MgHgZn2Te4 (I-4) / G0W0 with spin-orbit coupling / calculated band gap 1.8 eV
hexagonal-diamond germanium(21-30) (P63/mmc) / DFT-r2SCAN / surface energy 1.0 J/m²; vs measured: Ge (Fd-3m): surface energy 1.06 J/m² ({111} implied)
GaAl4N5 (R3m) / r2SCAN+rVV10 / volume 11 Å³ per atom
HfTa2C2 (R-3m) / DFT-PBEsol / shear modulus 168 GPa / Young's modulus 415 GPa
CuBe2GaTe4 (I-42m) / HSE06+D3 / volume 24 Å³ per atom
K2AuBi (Cmcm) / DFT-HSE06 / calculated least direct gap 1.58 eV / calculated band gap with spin-orbit coupling 1.32 eV
LiAcMg7Zn15N16 (P3m1) / r2SCANh / calculated band gap 1.5 eV
Ti7V2Sn2C8 (P-3m1), face: (0 1 7) / DFT-r2SCAN / share of the equilibrium shape on {017} 50 %